First-principles data

r²SCAN+rVV10 run on non-crystalline hafnium yttrium lanthanum oxide (Hf0.82Y0.1La0.08O1.91) (remark: a learned potential made the glass; this method failed its lab check; its conductivities tend to be low) finished: Allen-Feldman thermal conductivity (600 K) = 0.975 W/(m K)
HSE run on amorphous SiO2, interstitial C, mean over sites (remark: this method failed its lab check; a learned potential made the glass; HSE06 spreads holes too much in silica) finished: transition level above valence band (-1/-2) = 7.10 eV, transition level below conduction band (-1/-2) = 0.39 eV, transition level above valence band (+2/0) = 2.71 eV, transition level below conduction band (+2/0) = 4.78 eV
r²SCAN run on amorphous Zn47In39Sn14 oxide (remark: a learned potential made the glass) finished: static dielectric constant = 14.242
r²SCAN+rVV10 run on amorphous C0.64Si0.19B0.17 (2.982 g/cm3) (remark: a learned potential made the glass) finished: Cahill-Pohl minimum thermal conductivity at 300 K = 1.8 W/(m K), Cahill-Pohl minimum thermal conductivity at high temperature = 3.6 W/(m K), longitudinal speed of sound = 12.2 km/s, transverse speed of sound = 7.07 km/s
r²SCAN run on non-crystalline silicon yttrium strontium oxide (Si0.68Y0.24Sr0.08O1.8) (remark: a learned potential made the glass) finished: static dielectric constant = 7.707
r²SCAN+rVV10 run on non-crystalline silicon calcium yttrium oxide (Si0.56Ca0.32Y0.12O1.62) (remark: a learned potential made the glass) finished: harmonic heat capacity (100 K) = 0.267 J/(g K), harmonic heat capacity (150 K) = 0.408 J/(g K), harmonic heat capacity (200 K) = 0.518 J/(g K), harmonic heat capacity (250 K) = 0.604 J/(g K), harmonic heat capacity (300 K) = 0.673 J/(g K), harmonic heat capacity (400 K) = 0.773 J/(g K)
r²SCAN+rVV10 run on non-crystalline SiMgON (31.1 at.% Si, 12.7 at.% Mg, 19.1 at.% O and 37.1 at.% N) (remark: a learned potential made the glass) finished: Cahill-Pohl minimum thermal conductivity at 300 K = 1.5 W/(m K), Cahill-Pohl minimum thermal conductivity at high temperature = 2.1 W/(m K), longitudinal speed of sound = 8.81 km/s, transverse speed of sound = 4.99 km/s
r²SCAN+rVV10 run on non-crystalline Se-Ge (41 at.% Ge, balance Se) (remark: a learned potential made the glass) finished: harmonic heat capacity (100 K) = 0.225 J/(g K), harmonic heat capacity (150 K) = 0.270 J/(g K), harmonic heat capacity (200 K) = 0.291 J/(g K), harmonic heat capacity (250 K) = 0.303 J/(g K), harmonic heat capacity (300 K) = 0.310 J/(g K), harmonic heat capacity (400 K) = 0.317 J/(g K)